Simulation summary

According to PET-OMat-S (machine-learned potential), GaSc3LaN5 in R3m, rhombohedral has a lowest optical phonon at the zone centre (negative if imaginary) of 59.34 cm⁻¹, a mean lattice thermal conductivity at 300 K of 2.328 W/(m K), a lattice thermal conductivity across the c axis at 300 K of 2.803 W/(m K), a lattice thermal conductivity along the c axis at 300 K of 1.379 W/(m K) and a mean lattice thermal conductivity at 300 K with a single isotope of each element of 2.329 W/(m K).
At the SevenNet-l3i5 (machine-learned potential) level, Ga2NiPtCa in I-4m2, tetragonal (remark: doubtful: it relaxed to a cell whose proportions differ from the given one's by over 8%) shows a formation energy of -0.61 eV per atom.
At the DSH level, cadmium sulfate (CdSO4) in Cmcm, orthorhombic (at the lattice parameters of MgSO4) shows a calculated band gap of 8.01 eV.
At the r2SCAN+D3(BJ) level, HgO in P3221 (+4.5% biaxial strain in the (11-20) plane, other dimensions held) (remark: without LO-TO splitting) shows a highest zone-center phonon frequency of 616 cm⁻¹.
At the DFT-LDA level, GaNiTi2 in P4/mmm, tetragonal (at the lattice parameters of Sc2NiGa) shows a density of states within about 0.2 eV of the Fermi level of 1.488 states/eV per atom, a mean Fermi velocity of 1.594 10⁵ m/s and a largest spin moment on one atom of 0.000 μB.
At the AM05 level, ordered Mg0.75Zn0.25Te in P-43m, cubic (+4.5% (111) biaxial strain) shows a volume of 34.2 Å³ per atom.
At the HSE06+BSE level, ScSbO4 in P2/c, monoclinic shows a refractive index at 589 nm with excitons of 2.134.
At the r²SCAN level, Zn4MgSe2Te3 in R3m, rhombohedral shows a volume of 27.1 Å³ per atom.
At the GGA-PBEsol level, CoBaSiO6 in P312, trigonal (at the lattice parameters of BaIrSiO6) shows a largest spin moment on one atom of 1.531 μB.
According to HISS, AlCuAuZr in F-43m, cubic has a density of states within about 0.2 eV of the Fermi level of 0.287 states/eV per atom and a mean Fermi velocity of 7.896 10⁵ m/s.
According to HSE, GaAl3As3Sb in Cm (-1% biaxial strain in the (100) plane) has a lattice constant a of 13.66 Å, a lattice constant b of 4.060 Å, a lattice constant c of 7.034 Å, a density of 4.296 g/cm³, a mean distance to the nearest neighbour of 2.471 Å and a shortest distance from Al to its first shell of neighbours of 2.452 Å.
At the HISS level, Sc3PtIn2 in P4/mmm shows a lowest optical phonon at the zone centre (negative if imaginary) of 45.09 cm⁻¹.